Computed values

Formula & Space group & System & Functional & Remark & Result \\
\hline
amorphous Si$_3$N$_4$, surface groups: 4.3 NH$_2$/nm² + 4.3 NH/nm² & - & reaction N-H* + Ru(tmm)(CO)3 → N-Ru(CO)3(tmm·H)* (Ru(tmm)(CO)3 = tricarbonyl(trimethylenemethane)ruthenium) at a full inhibitor layer of CF3COOH (bound by CF3COOH + NH2* → C2O2F3* + NH3; 3.4 per nm²), 1.16 nm² surface unit cell, gas-phase pressure of 10 Pa & transition-state theory on optB88-vdW//r2SCAN+rVV10 & not checked against measurements; from a constrained structure, not a true saddle; its edge-sharing tetrahedra may be unusually reactive; one patch of a glass that a learned potential made; the slab has a lower form; the true top may be higher; with estimated vibrations & log10[k(250 °C)/s⁻¹] for the adsorbed precursor state reacting -6.9 \\
rutile titanium dioxide & - & Sb replacing Ti (Sb$_{\mathrm{Ti}}$) & DD-RSH-CAM & a further charge may be stable; this method missed its lab check & most positive stable charge state 1 e; lowest charge state that is stable 0.00 e \\
extra Sb atom in OSG (SiCOH) with a methyl group on every Si & - & q = 0 e, averaged over the simulation cells & PBEsol on r2SCAN geometries & not checked against measurements; the glass is a bond-switching model; charge or spin leaves the guest in some cells; an electronic state is unsure & migration barrier over 10 Å from the lowest-energy site 1.94 eV \\
Sb in place of Si at the Σ3 (112)[1$\bar{1}$0] symmetric tilt boundary of CaF2-structure CoSi$_2$ & - & A = 1.04 nm² per solute & GGA-PBEsol & not checked against measurements; the fracture surfaces are metastable & change in ideal work of separation per segregant atom, Rice-Wang thermodynamic model, segregant remaining at its as-fractured site (negative if embrittling) -1.38 eV \\
reaction Rh(Me-amd)(CO)2(g) → Rh(s) + 1/2 CH3NC(CH3)NCH2(g) + HCN(g) + 2 CO(g) + CH4(g) & - & Me-amd: N,N'-dimethylacetamidinate & ωB97M-V with measured sublimation enthalpies & this method missed its lab check & change in enthalpy on reaction, ΔH, at 298 K 1.04 eV \\
hcp Ru (11$\bar{2}$2)[1$\bar{1}$00] symmetrical tilt grain boundary containing Ta & - & taking the place of ruthenium atoms, 4.23 solute atoms per square nanometre & LAK + Landauer transport & the same calculation in r2SCAN missed its lab check on pure metals' clean boundaries; may not be converged & added area-specific resistance vs. the undoped boundary 0.183 fΩ m²; RA product 0.577 fΩ m²; ⟨R⟩, average electron reflection probability 49.3 %; ballistic Landauer conductance per unit area 0.8544 ×10¹⁵ S/m² \\
an adatom of C on free-standing monolayer 2H-WSe2 & - & - & rev-vdW-DF2 & the same atoms are lower as another defect; such values missed their lab check & E(0/−) - E$_{VBM}$ 1.54 eV; E$_{CBM}$ - E(0/−) 0.06 eV; (0/-1) transition level referenced to vacuum -3.78 eV \\
gaseous InMe2(NEt2) & - & - & PBE0-D3(BJ) & - & d(In-C), centre to ligand 2.149 Å; d(In-N), centre to ligand 2.036 Å; IAO atomic charge at the In center 0.96 e; atoms-in-molecules (AIM) charge of the central In atom 1.31 e \\
elementary step MoOBr$_4$* + * → MoOBr$_3$* + Br* on Mo(321) & - & - & optB88-vdW//rev-vdW-DF2 & the same calculation in rev-vdW-DF2 missed its lab check & E$_{TS}$ − E$_{IS}$, with the adsorbed reactant as initial state 0.01 eV; transition-state level on the energy profile, with the gas-phase reactant as zero -6.50 eV \\
tantalum disilicide & P6$_2$22, hexagonal & vacancy-assisted Co migration, occupying the Si lattice site, associated with a missing Si atom & RPBE on r2SCAN geometries & not checked against measurements & impurity–vacancy binding energy (positive if attractive) -0.06 eV \\
Mo(CO)6/a-SiO2 (4.1 F nm⁻²) & - & non-dissociative adsorption, θ = 0.69 nm⁻² & HSE06-D3//r2SCAN+rVV10 & not checked against measurements; one small patch, and a learned potential made the glass; the surface is metastable, as it has a lower form & energy of adsorption, negative when adsorption is favorable -0.74 eV \\
diamond cubic Si & Fd-3m & B on Si's site next to Ga on Si's site, charge -1, spin 1/2, about C3v symmetry, nucleus: B with 3 Si at 2.05 Å and 1 Ga at 2.32 Å, part of the defect and with the most spin & DD-PBE0 on HSE06 geometries & probably depends on the cell's size & ¹¹B Fermi contact term A$_{iso}$ 13.0 MHz; axial part b of the boron-11 hyperfine tensor (where A∥ = a + 2b) 10.9 MHz; nuclear quadrupole coupling constant of ¹¹B 0.98 MHz; atomic spin population (Voronoi partitioning) 0.177 electrons \\